Simulation summary

1. Nb4VC2N3 (P3m1), Fe substituting for V, 1 in 4: r2SCAN+rVV10 substitution energy E_sub 2.37 eV
2. HfTiSi4 (Pmma): DFT-PBEsol mean atomic volume 14.9 A^3/atom
3. SrZrO3 (001) (C2/c), film 11.1 angstroms in thickness: rVV10 IP 5.46 eV
4. Zr2Ag4Zn3 (Fmmm): SevenNet-l3i5 (machine-learned potential) mean atomic volume 17.7 A^3/atom
5. ZnAlSbTe (Cm): WC mean atomic volume 29.4 A^3/atom
6. TeSe2, Bi_Te in a sheet, 1/12 substitution: HSEsol cell spin magnetic moment 1 μ_B, maximum local spin moment 0.442 μ_B
7. Sc6Te2Se (C2/m): PET-MAD-S 1.6 (machine-learned potential) bulk modulus B0 69 GPa
8. ScNbN2 (11-20) (P6_3/mmc), film 4.6 angstroms in thickness: DFT (r2SCAN) vacuum work function 3.27 eV
9. Ni2Ge (P6_3/mmc), Pt_Ni (14-fold site), 1/24 substitution: hybrid DFT (HSE06) average DOS within approximately ±0.4 eV of the Fermi level 0.390 states/eV per atom
10. In4AlP2As3 (Imm2): r2SCAN+D3(BJ) calculated largest energy gap near the Fermi level 0.881 eV, calculated electronic gap between occupied and empty levels 0.881 eV
11. MnFe3PdNi5 (Pmm2): DFT (LDA) (remark: doubtful: it includes the strain energy of another functional's geometry) Fe4PdNi5–Mn4PdNi5 mixing energy (Pmmm endmembers as reference) -3.804 meV per atom
12. ScSiSe3, Tl substituting for Si in a sheet, 1 in 8: hybrid DFT (HSE06) substitution energy E_sub 2.22 eV
13. MgPt3 (I4/mmm), neutral V_Mg, 32-atom cell, Mg-rich growth conditions: DFT (LDA) (remark: doubtful: it includes the strain energy of another functional's geometry) energy of formation 3.95 eV
14. Sc3GeTe2 (Fddd): r2SCAN+SOC average DOS within approximately ±0.4 eV of the Fermi level 0.423 states/eV per atom
15. SrPt2Si (11-20) (P6_222), film 4.1 angstroms in thickness: DFT-PBEsol specific surface energy 1.31 J/m^2
16. AgCuAl2Se4 (I-42m), (100) surface, 11.2 Å film: r2SCAN+D3(BJ) IP 5.71 eV